formula; space group; method; bulk modulus [GPa]
BaP2O6; P21/c; r2SCAN; 59